According to HSE06, Sr4SnO6 (space group #167) has a median energy of the optical transitions of 10.37 eV.
According to r2SCAN, CaZnP (space group #12) has a lattice constant a of 9.819 Å, a lattice constant b of 4.074 Å, a lattice constant c of 6.457 Å, a density of 3.571 g/cm³, a mean distance to the nearest neighbour of 2.606 Å and a β of the conventional cell of 100.7 °.
According to HISS, RbCoBiCl6(11-20) surface (space group #149) (d_slab = 6.7 Å) has an ionization energy of 8.22 eV.
According to HSE06, the (110) surface of MgZrPdAg (space group F-43m) (18.6 Å film) has a work function of 3.77 eV.
According to BLYP, Zr8C4O (space group #115) has a density of states within about 0.4 eV of the Fermi level of 0.554 states/eV per atom.
According to AM05, neutral antisite sodium on the bismuth sublattice (11-fold site) in ordered Cs0.5Na2.5Bi (space group #156) (32-atom cell, chemical potentials of the pure elements) (remark: doubtful: it includes the strain energy of another functional's geometry) has a formation energy of 1.95 eV.
At the vdW-DF3-opt2 level, HfS2Cl2 (space group #12) (remark: doubtful) shows a mean electron effective mass of 2.28 m_e.
At the r²SCAN-L level, Ga substituting for Pt in L12 MnPt3 (space group Pm-3m) (1 in 24) (remark: doubtful: it includes the strain energy of another functional's geometry) shows a substitution energy of -1.02 eV.
At the OFR2 level, Hf2Al (space group #140) (remark: doubtful: it includes the strain energy of another functional's geometry) shows a formation energy of -0.28 eV/atom.
According to HSE06, Cs2CdNiF6 (space group #225) (remark: not the ground state) has a calculated widest gap near the Fermi level of 5.553 eV, a calculated gap between filled and empty levels of 5.553 eV and a largest spin moment on one atom of 1.808 μB.
At the PBEsol level, Ba2SrCaSeS3 (space group Pm) shows a volume of 28.8 Å³/atom.
At the HISS level, neutral antisite gallium on the palladium sublattice (site 2 of 3) in La2Pd4CuGa3 (space group #115) (cell size N_atoms = 30) shows a density of states within about 0.4 eV of the Fermi level of 0.482 states/eV per atom.